{"compound": "tantalum heminitride", "space_group": "P-3m1", "system": "randomly distributed substitutional C on N sites, c = 12.1/100 per lattice site, or 36% relative to N sites only", "method": "PBEsol", "shortest distance from C to the nearest C [Å]": 3.08, "shortest distance from C to the nearest N [Å]": 3.08, "shortest distance from C to the nearest Ta [Å]": 2.16, "shortest distance from N to the nearest N [Å]": 3.08, "shortest distance from N to the nearest Ta [Å]": 2.15, "shortest distance from Ta to the nearest Ta [Å]": 2.96}
{"compound": "reaction Ti(N(CH3)2)2(NH2)(Cp)* → Ti(N(CH3)2)2(Cp)* + NH2* on N/Ti-terminated TiN(100)", "method": "harmonic transition-state theory on RPBE//rev-vdW-DF2", "log10 of the forward rate constant in s⁻¹ (200 °C)": 3.6, "log10 of the forward rate constant in s⁻¹ (300 °C)": 5.1, "log10 of the forward rate constant in s⁻¹ (400 °C)": 6.2, "log10 of the backward rate constant in s⁻¹ (300 °C, per site at unit coverages)": 3.1}
{"compound": "hydroxylated m-ZrO₂(-111) at a bridging OH coverage of 4.5 nm⁻²", "system": "surface Zr atom (bonded to 6 O, and to Cl of the adsorbate; 1.6 Å below the adsorbate-free surface's top heavy atom) beside intact adsorbed SiMe3Cl, surface coverage 0.75 nm⁻²", "method": "r2SCAN on r2SCAN+rVV10 geometries", "remark": "at best metastable, as a reacted form is lower", "Bader charge of Zr (ground state) [e]": 2.63, "Bader charge of Zr (with the core hole, counting its charge) [e]": 2.68}
{"compound": "indium gallium zinc oxide", "space_group": "P2/m", "system": "pair made of F in an interstitial position and Sn on the Ga site (Fᵢ–Sn_Ga), Ga and Zn ordered in rows, charge 0, atom: O with 1 Ga at 1.91 Å, 2 Zn at 2.04 to 2.05 Å and 1 Sn at 2.14 Å, 2.1 Å from the defect", "method": "r2SCAN", "Bader charge of O (ground state) [e]": -1.30, "change in the Bader charge of O (from the perfect crystal) [e]": 0.00}
{"compound": "Si(CH3)(OC(CH3)(CHC(CH3)(O))) adsorbed on Co(0001)", "method": "r2SCAN+rVV10//rev-vdW-DF2", "remark": "the same calculation in rev-vdW-DF2 missed its lab check", "formation energy (against CH4(g), SiH4(g), H2O(g) and H2(g)) [eV]": 3.46}
{"compound": "bixbyite yttrium(III) oxide", "system": "F on the O site (F_O), charge 0, spin 1/2, about C1 symmetry, nucleus: O with 4 Y at 2.22 to 2.29 Å, 2.22 Å from the atom with the most spin", "method": "r2SCAN on HSE06 geometries", "remark": "this charge is never the stable one", "quadrupole coupling eQVzz/h of ¹⁷O [MHz]": -1.05, "net spin on the atom (in its Voronoi cell) [electrons]": 0.056}
{"compound": "monoclinic gallia", "system": "Na on the Ga site (Na_Ga), charge -1, spin 1/2, on the Ga site with 6 O at a mean 2.00 Å, about C1 symmetry, nucleus: Ga with 4 O at 1.83 to 1.85 Å, 3.16 Å from the atom with the most spin", "method": "HSE06", "quadrupole coupling eQVzz/h of ⁶⁹Ga [MHz]": 12.6, "field-gradient asymmetry η": 0.50, "net spin on the atom (in its Voronoi cell) [electrons]": -0.002, "net p spin on the atom (in its PAW sphere) [electrons]": -0.001}
{"compound": "wurtzite zinc monoxide", "space_group": "P6₃mc", "system": "C on the O site (C_O), charge +1, spin 3/2, about C3v symmetry, nucleus: C with 4 Zn at 2.14 to 2.17 Å, part of the defect and with the most spin", "method": "HSE06", "remark": "this charge is never the stable one", "isotropic ¹³C hyperfine coupling a [MHz]": 20.6, "axial ¹³C hyperfine coupling b (A∥ = a + 2b) [MHz]": 0.24, "net spin on the atom (in its Voronoi cell) [electrons]": 2.010, "net s spin on the atom (in its PAW sphere) [electrons]": 0.046, "net p spin on the atom (in its PAW sphere) [electrons]": 1.051}
{"compound": "Mg-doped polar orthorhombic HfO₂ (Pca2₁) with Mg on 3.12% of cation sites and charge-compensating vacancies on 1.56% of O sites", "system": "(111) epitaxial film, +1% biaxial strain, alloy modeled by one Hf₃₁MgO₆₃ SQS", "method": "r2SCAN+rVV10", "volume per cation site [Å³]": 33.51, "mean polar displacement of the anions from their fluorite sites [Å]": 0.265, "mean in-plane stress (positive if tensile) [GPa]": 4.0}
{"compound": "WCl₂/W(110)", "method": "optB88-vdW//rev-vdW-DF2", "remark": "the same calculation in rev-vdW-DF2 missed its lab check", "formation energy (against W(s), HCl(g) and H2(g)) [eV]": -2.87}
{"compound": "amorphous HfO2 with 6.7 OH per nm²", "system": "reaction O-H* + HfCp(NMe2)3 → O-Hf(C5H5)(NMe2)2* + HNMe2 (HfCp(NMe2)3 = (cyclopentadienyl)tris(dimethylamido)hafnium) at a full inhibitor layer of acetylacetone (enol) (bound by Hacac + OH* → C5H7O2* + H2O; 3.3 per nm²), 1.19 nm² cell", "method": "optB88-vdW//r2SCAN+rVV10", "remark": "not checked against measurements; a higher saddle may lie on the way; a surface atom is drawn up, over an unknown barrier; an unconfirmed saddle; one patch of a glass that a learned potential made", "transition-state energy (relative to the separated reactants) [eV]": 1.16, "activation barrier (from the adsorbed state) [eV]": 2.15, "shift of the transition-state energy by the inhibitor (inhibited less uninhibited surface, each at its best site) [eV]": 2.90}
{"compound": "the reaction Mo(PhEt)* → Mo(cyclo[C(CHCH3)CHCHCHCHCH])* + H* on Mo(111)", "system": "PhEt: ethylbenzene", "method": "harmonic transition-state theory on r2SCAN+rVV10//rev-vdW-DF2", "remark": "the same calculation in rev-vdW-DF2 missed its lab check on barriers", "log10 of the forward rate constant in s⁻¹ (200 °C)": 9.3, "log10 of the forward rate constant in s⁻¹ (300 °C)": 9.7, "log10 of the forward rate constant in s⁻¹ (400 °C)": 10.1, "log10 of the backward rate constant in s⁻¹ (300 °C, per site at unit coverages)": 6.5}